a-InGaZnO4 (cooling rate 270 K/ps), In atom (bonded to 4 O and 1 H; to 4 O without the defect; 1.97 Å from the defect) at an O vacancy holding two H (charge 0; as two H on metals; the missing O was bonded to 2 In and 2 Ga; nearest metals Ga at 1.8 Å, In at 2.1 Å, Ga at 2.4 Å, In at 2.5 Å and In at 3.6 Å); DFT (r2SCAN) (remark: not checked against measurements; a learned potential made the glass; with the core hole its sign may differ); In 1s BE shift (initial state only) vs. mean In BE of the defect-free film -0.14 eV; change in the atom's initial-state In 1s binding energy on introducing the defect -0.20 eV